Computed values

With r2SCAN+rVV10, we obtain for C10H14ClN3O2 (Cc, No. 9) a mean electron effective mass of 6.20 m_e.
Calculations on PdPaSi (P3m1, No. 156) with r2SCAN yield a field gradient Vzz (Pd) of 13.4 ×10²¹ V/m², a field gradient's asymmetry (Pd) of 0.00, a quadrupole coupling size (Pd) of 213 MHz, a highest NQR line (Pd) of 63.9 MHz, a field gradient Vzz (Si) of 0.33 ×10²¹ V/m² and a field gradient's asymmetry (Si) of 0.00.
Calculations on CaCr2O7 (P21) with r2SCAN yield a mean electron effective mass of 18.00 m_e.
With r2SCAN, we obtain for AlPdSm (Pnma, No. 62) an interband ε2 (3 eV) of 9.6 and an interband ε2 (5 eV) of 8.0.
With r2SCAN, we obtain for La2SiO5 (C2/c) a calculated band gap of 4.50 eV. Measurements on La2SiO5 (P21/c) find an optical gap of 4.94 eV (undoped, indirect Tauc plot, diffuse reflectance).
With r2SCAN, we obtain for Y10Si6B (P-31m) a volume of 23.8 Å³/atom.
With r2SCAN+rVV10 shifted to the HSE06 gap, we obtain for dioxomolybdenum(VI) nitrate (P21/c, No. 14) an onset of direct absorption at 1 per μm of 4.51 eV, a calculated onset above band gap of 0.19 eV, an onset of direct absorption at 10 per μm of 4.58 eV, a direct absorption at 589 nm of 0.00 per μm and an efficiency of an ideal solar cell 0.5 μm thick by direct absorption of 0.0 %.
With r2SCAN+rVV10, we obtain for TiRb2At6 (Fm-3m, No. 225) a mean electron effective mass of 1.70 m_e.
Calculations on Sc3CuN (Cmcm) with r2SCAN yield a field gradient Vzz (Cu) of 3.89 ×10²¹ V/m², a field gradient's asymmetry (Cu) of 0.41, a quadrupole coupling size (Cu) of 20.7 MHz, a highest NQR line (Cu) of 10.6 MHz, a field gradient Vzz (N) of -0.44 ×10²¹ V/m² and a field gradient's asymmetry (N) of 0.83.
Calculations on Rb3Mn2S4 (C2/c) with r2SCAN+rVV10 yield a nearest neighbours (Mn–S) of 2.34 Å and a nearest neighbours (Rb–S) of 3.20 Å.
With r2SCAN, we obtain for Au3PdLa2Si4 (P-4m2, No. 115) a states at Fermi level with spin-orbit coupling of 0.41 per eV per atom.
With r2SCAN, we obtain for AcCO (C2/m) a volume of 19.2 Å³/atom.
Calculations on Fe2Mg3Sc2 (Cmmm, No. 65) with r2SCAN yield a mean spins with what they induce (Fe) of 1.72 μB.
With r2SCAN, we obtain for YAuGa5 (P4/mmm) a width of hyperbolic range of 0.00 eV and a mean interband ε2 from 800 to 2500 nm of 47.
With r2SCAN, we obtain for HfMnGe (P-62m) a volume of 16.6 Å³/atom.
Calculations on AgLaBaSe3 (Cmcm, No. 63) with r2SCAN+rVV10 yield a volume of 28.6 Å³/atom.
With r2SCAN, we obtain for LaMg6Ni6 (Immm) a unscreened plasma energy of free electrons of 3.17 eV, a least unscreened plasma energy over polarisations of 2.66 eV, a lowest plasmon of 11.24 eV, a plasmonic quality −ε1/ε2 at 633 nm of 0.64, a sunlight absorbed by an opaque piece of 35 % and a daylight through a 10 nm film of 31 %.
With r2SCAN, we obtain for Fe4TaZr3 (P4/mmm, No. 123) a states at the Fermi level per eV per atom of its element (Zr 4d) of 0.37, a states at the Fermi level per eV per atom of its element (Ta 5d) of 0.54 and a states at the Fermi level per eV per atom of its element (Fe 3d) of 0.38.
Calculations on CuPtSbS2 (Cmc21) with r2SCAN yield a formation energy of -0.46 eV/atom.
Calculations on IrNi2MgO6 (R3, No. 146) with r2SCAN yield a Curie temperature of 314 K, a mean field temperature of 474 K, a Curie Weiss temperature of -575 K, a magnon bandwidth of 171 meV, a spin wave stiffness of 1120 meV Å² and an exchange stiffness of 4.4 pJ/m.
Calculations on AlGa2Sc3 (Cmmm, No. 65) with r2SCAN yield a colour CIELAB (L*) of 81, a colour CIELAB (a*) of 0.00, a colour CIELAB (b*) of 3 and a colour CIELAB (C*) of 3.
With r2SCAN+rVV10, we obtain for AgCs2I (Cmcm, No. 63) a mean Bader charge (Cs) of 0.74 e, a mean Bader charge (Ag) of -0.67 e and a mean Bader charge (I) of -0.81 e.
With r2SCAN, we obtain for Ga4Ni5La2 (Fmmm, No. 69) a states at the Fermi level of 0.64 per eV per atom.
Calculations on Sc5AgAu4 (P4/mmm) with r2SCAN yield a reflectance (450 nm) of 30 %, a reflectance (550 nm) of 28 %, a reflectance (633 nm) of 48 % and a reflectance (650 nm) of 51 %.
Calculations on InPt12Mn3 (P4/mmm, No. 123) with r2SCAN yield a resistivity times mean free path along worst axis of 13.9 ×10⁻¹⁶ Ω m² and a spin polarisation of current of 11 %.
Calculations on YLa3Ca3S8 (R-3m, No. 166) with r2SCAN+rVV10 yield a field gradient Vzz (Ca) of -0.47 ×10²¹ V/m², a field gradient's asymmetry (Ca) of 0.01, a quadrupole coupling size (Ca) of 0.467 MHz, a highest NQR line (Ca) of 0.100 MHz, a field gradient Vzz (La) of -3.11 ×10²¹ V/m² and a field gradient's asymmetry (La) of 0.25.
With r2SCAN+rVV10, we obtain for La3CuGaSe7 (P63) a quadrupole coupling size (Cu) of 21.0 MHz, a highest NQR line (Cu) of 10.5 MHz, a field gradient Vzz (Ga) of -0.67 ×10²¹ V/m², a field gradient's asymmetry (Ga) of 0.00, a quadrupole coupling size (Ga) of 2.77 MHz and a highest NQR line (Ga) of 1.39 MHz.
With r2SCAN, we obtain for Sc2ZrSnN (P4/mmm) a states at the Fermi level of 0.83 per eV per atom.
With r2SCAN+U+rVV10, we obtain for NiCa2O3Br (P4/nmm, No. 129) an electrons per atom (filled shells, Ni 3d) of 8.1, a band centre from the Fermi level (filled shells, Ni 3d) of -3.57 eV, an electrons per atom (filled shells, O 2p) of 5.2, a band centre from the Fermi level (filled shells, O 2p) of -2.52 eV, an electrons per atom (filled shells, Br 4p) of 5.7 and a band centre from the Fermi level (filled shells, Br 4p) of -2.23 eV.
Calculations on Ba4SnP (C2/c) with r2SCAN yield an electrons per atom (filled shells, Ba 5p) of 6.0, a band centre from the Fermi level (filled shells, Ba 5p) of -14.33 eV, an electrons per atom (filled shells, Sn 5s) of 1.8, a band centre from the Fermi level (filled shells, Sn 5s) of -6.39 eV, an electrons per atom (filled shells, Sn 5p) of 4.4 and a band centre from the Fermi level (filled shells, Sn 5p) of -0.94 eV.
With r2SCAN, we obtain for lithium tetrabromozincate (Pnma, No. 62) an electrons per atom (filled shells, Zn 3d) of 10, a band centre from the valence band top (filled shells, Zn 3d) of -5.36 eV, an electrons per atom (filled shells, Br 4p) of 5.7 and a band centre from the valence band top (filled shells, Br 4p) of -1.32 eV.
With r2SCAN, we obtain for InZn2Ir4Ti (P4/mmm, No. 123) a shear modulus of 97.8 GPa, a Young's modulus of 257 GPa, a Poisson ratio of 0.31, a density of 15.1 g/cm³, a hydrostatic bulk modulus of 229 GPa and a universal anisotropy index of 0.48.